Simulation summary

Si-O bond-breaking step in the wet etch of Si(OH)3-OHf(OH)3 (cluster model of Hf silicate) by aqueous F⁻, microsolvated by 3 extra waters, 1 mol/L etchant, associative route
functional: r²SCAN-D4/SMD//B3LYP-D4
remark: this method missed its lab check; the metal has fewer neighbors than in many solids, so may react far more easily than its film; the metal may hold too few waters; forms with a further bridge, which can be much lower, were left out
maximum Gibbs energy rise from the reactants or any minimum to a later transition state at 25 °C: 55.2 kJ/mol
lg(k/s⁻¹) per bond from Eyring theory at 25 °C and c(etchant) = 1 mol/L: 3.1